formula, symmetry, case, theory, result
K2PbHfTe4, P2/m, -, DFT-HSE06, volume 35.4 Å³ per atom
NNi, "F-43m, #216", fixed MnN cell, r2SCAN+rVV10, density of states within about 0.2 eV of the Fermi energy 0.832 states/eV per atom; mean carrier speed at the Fermi energy 5.253 10⁵ m/s; largest atomic spin magnetic moment 0.000 μB